Computed values

an isolated pair of neutral Li and Cr atoms, lowest electronic state found, relative to the separate atoms by scalar-relativistic PBE0 (remark: not checked against measurements) -> interaction energy (0.3 Å apart) 700.8 eV, interaction energy (0.35 Å apart) 477.9 eV, interaction energy (0.4 Å apart) 337.2 eV, interaction energy (0.45 Å apart) 245.8 eV, interaction energy (0.5 Å apart) 184.4 eV, interaction energy (0.6 Å apart) 110.4 eV
an isolated pair of neutral V and Au atoms, lowest electronic state found, relative to the separate atoms by scalar-relativistic CCSD(T) (remark: not checked against measurements) -> interaction energy (1.4 Å apart) 24.57 eV, interaction energy (1.6 Å apart) 9.215 eV, interaction energy (1.8 Å apart) 2.323 eV, interaction energy (2 Å apart) -0.740 eV, interaction energy (2.2 Å apart) -2.054 eV
an isolated pair of neutral Na and Cl atoms, lowest electronic state found, relative to the separate atoms by scalar-relativistic r²SCAN (remark: not checked against measurements) -> interaction energy (0.9 Å apart) 68.25 eV, interaction energy (1 Å apart) 46.27 eV, interaction energy (1.1 Å apart) 32.34 eV, interaction energy (1.2 Å apart) 22.71 eV, interaction energy (1.3 Å apart) 15.44 eV, interaction energy (1.4 Å apart) 9.749 eV
Y–Rh pair (neutral atoms, isolated), lowest electronic state found, relative to the separate atoms by scalar-relativistic Hartree-Fock (remark: not checked against measurements) -> interaction energy (0.7 Å apart) 867.0 eV, interaction energy (0.8 Å apart) 524.4 eV, interaction energy (0.9 Å apart) 312.7 eV, interaction energy (1 Å apart) 187.5 eV, interaction energy (1.1 Å apart) 113.9 eV, interaction energy (1.2 Å apart) 69.54 eV